DFT results

With r2SCAN on r2SCAN+rVV10 geometries, we obtain for a C atom (bonded to H, 2 C and Zr; one of 5 alike) of intact adsorbed ZrCp(NMe2)3 on bare Mo(110) surface (coverage 0.89 per nm²) (remark: the hole is probably overscreened in this small cell; a charge-transfer final state, so the main line may lie higher) a Q_Bader of C (final state, incl. core-hole charge) of -1.28 e and a ΔN_Bader of the adsorbate (core-hole state minus ground state, overestimates charge transfer) of 0.84. Calculations on a C atom (in C2H3O2; bonded to 2 O and C) of reacted acetic acid (split into C2H3O2 (on Si) and H (on O)) on dried a-SiO2 with strained, exposed Si atoms and 1.4 free OH groups per nm² (coverage 0.69 per nm²) with r2SCAN on r2SCAN+rVV10 geometries (remark: one small patch, and a learned potential made the glass; the surface is metastable, as it has a lower form; other products may be lower; less sure, as electrons probably drifted into a level that the hole pulls down) yield a Q_Bader of C (final state, incl. core-hole charge) of 0.46 e and a ΔN_Bader of the adsorbate (core-hole state minus ground state, overestimates charge transfer) of 0.13. Calculations on a C atom (in C2H5; bonded to 2 H and C, and to 3 Ru of the surface) of reacted GaEt3 (split into C2H5Ga (on Ru) and 2 × C2H5 (on Ru)) on bare Ru(0001) surface (coverage 0.99 per nm²) with r2SCAN on r2SCAN+rVV10 geometries (remark: other products may be lower) yield a ground-state q_Bader(C) of -0.31 e, a Q_Bader of C (final state, incl. core-hole charge) of -1.06 e and a ΔN_Bader of the adsorbate (core-hole state minus ground state, overestimates charge transfer) of 0.77. Calculations on sulfur incorporated on the silicon sublattice (S_Si) in 4H-silicon carbide (4H polytype, charge -2, on the Si site with 4 C at 1.88 to 1.89 Å, atom: C with 3 Si at 1.78 Å, 2.7 Å from the defect) with r2SCAN yield a C Bader charge q (ground state) of -2.60 e and a C Bader charge variation ΔQ with respect to the perfect lattice of 0.13 e. With r2SCAN on r2SCAN+rVV10 geometries, we obtain for a C atom (bonded to 2 H, N and C) of intact adsorbed BuNH2 on hydroxylated (-111) surface of monoclinic HfO2 with 2.3 terminal and 2.3 bridging OH groups per nm² (coverage 0.76 per nm²) a ground-state q_Bader(C) of 0.31 e, a Q_Bader of C (final state, incl. core-hole charge) of -0.74 e and a ΔN_Bader of the adsorbate (core-hole state minus ground state, overestimates charge transfer) of 0.13. Calculations on a C atom (bonded to O and Co; C-O 1.18 Å, C-Co 1.67 Å) of intact adsorbed CoCp(CO)2 on Al2O3 (amorphous, 7.2 surface F per nm²) (coverage 0.90 per nm²) with r2SCAN on r2SCAN+rVV10 geometries (remark: one small patch, and a learned potential made the glass; the surface is metastable, as it has a lower form; a bond of the surface opens) yield a ground-state q_Bader(C) of 0.88 e, a Q_Bader of C (final state, incl. core-hole charge) of 0.31 e and a ΔN_Bader of the adsorbate (core-hole state minus ground state, overestimates charge transfer) of 0.08.